crystal & symmetry & method & remark & bulk modulus [GPa] \\
\hline
triclinic Sn$_{3}$Sr$_{8}$GeP$_{8}$ & P1 & PET-OMat-S (machine-learned potential) & - & 38 \\
Ru2Co2Ni & I4mm & DFT-r2SCAN & doubtful & 217 \\
rhombohedral InNa$_{3}$Cl$_{6}$ & R-3 & PET-OMAD-S+D3(BJ) (machine-learned potential) & - & 26 \\
InTlBr6 & R-3 & SevenNet-0 (machine-learned potential) & - & 6 \\
rhombohedral Ti$_{2}$WZr$_{2}$C$_{5}$ & R3m & PET-OMat-S (machine-learned potential) & - & 250 \\
ScHfBi & P4/nmm & PET-OMAD-S (machine-learned potential) & - & 79 \\
tetragonal HgCu$_{2}$Sc$_{3}$ & P4/mmm & DFT-PBEsol & - & 95 \\
trigonal Hg$_{2}$TlNaSb$_{2}$ & P-3m1 & MACE-MPA-0+D3(BJ) (machine-learned potential) & - & 29 \\
cubic Cu$_{2}$NiTi & F-43m & DFT-PBEsol & - & 175 \\
trigonal Mo$_{5}$NbN$_{3}$ & P3m1 & DFT-PBEsol & - & 315 \\
tetragonal Bi$_{3}$Ag$_{4}$Zn$_{4}$Sb & I4mm & PET-OMAD-S (machine-learned potential) & - & 68 \\
tetragonal Al$_{3}$Rh$_{2}$Fe & P4/mmm & DFT-r2SCAN & - & 209 \\